First-principles data

Compound  System  Method  Shortest adsorbate-to-substrate O–Rh bond distance [angstrom]  Length of the C–C bond in the adsorbed state [angstrom]  C–O bond length in the adsorbate [angstrom]
CH3CH(CH3)OH on Rh(111) in the presence of preadsorbed acac (1.9 ligands/nm²)  1.57 nm² cell, acac: acetylacetonate  rev-vdW-DF2  2.18  1.52  1.46